At the DFT (LDA) level, CdAgSeF (space group P4/nmm) (at the lattice parameters of AgPbSeF) shows a calculated bandgap energy of 0.00 eV.
At the PBEsol+SOC level, FeGa2Te4 (iron gallium telluride) (space group P-42m) (remark: not the ground state) shows a calculated bandgap energy of 0.00 eV.
According to hybrid DFT (HSE06), AgSbO2 (space group C2/c) (at the lattice parameters of NaSbO2) has a calculated bandgap energy of 2.09 eV.
At the hybrid DFT (HSE06) level, CuSn2Sb (copper tin antimonide) (space group R-3m) shows a calculated bandgap energy of 0.00 eV.
At the DFT (r2SCAN) level, Ba2Pt2SnSbGe4 (space group Amm2) shows a calculated bandgap energy of 0.00 eV.
Experimentally, unstrained BeSe (adamantine, F-43m) has a band gap of 4.3 eV (300 K). At the CAM-B3LYP level, zinc-blende BeSe ((111) biaxial strain, ε = +1.2%) shows a calculated bandgap energy of 6.43 eV.
At the AM05 level, NiAu2CuSn2 intermetallic (space group Immm) (uniaxially strained by +1.5% along [001]) shows a calculated bandgap energy of 0.00 eV.
According to DFT (r2SCAN), Cd3Ca2Se4Te (space group Cm) (uniaxially strained by +0.75% along [100]) has a calculated bandgap energy of 1.03 eV.
At the WC level, K2NiF4-type Ca2SiO4 (space group I4/mmm) ((100) biaxial strain, ε = +3%) shows a calculated bandgap energy of 4.19 eV.
At the r2SCAN+rVV10 level, CoCuAl2 intermetallic (space group Cmme) shows a calculated bandgap energy of 0.00 eV.
Experimentally, unstrained SrCl2 (Fm-3m) has a band gap of 7.5 eV. At the evGW0@r2SCAN level, fluorite-type SrCl2 ((111) biaxial strain, ε = -2.4%) shows a calculated bandgap energy of 8.06 eV.
Experimentally, FePd3 (Pm-3m) at ambient pressure has a band gap of 0 eV (a metal, no gap). According to r2SCAN+rVV10, L12 FePd3 (space group Pm-3m) (at 7.5 GPa) has a calculated bandgap energy of 0.00 eV.
At the optB88-vdW+U+SOC level, Gd3AlC (gadolinium aluminum carbide) (space group Pm-3m) ((001) biaxial strain, ε = -3.6%) shows a calculated bandgap energy of 0.00 eV.
At the hybrid DFT (HSE06) level, MgV2S6 (magnesium vanadium sulfide) (space group C2/m) shows a calculated bandgap energy of 1.47 eV.
At the hybrid DFT (HSE06) level, Rb5TlC2O6F2 (space group Pm) shows a calculated bandgap energy of 5.16 eV.
At the hybrid DFT (HSE06) level, CsAlS2 (cesium aluminum sulfide) (space group C2/c) shows a calculated bandgap energy of 4.44 eV.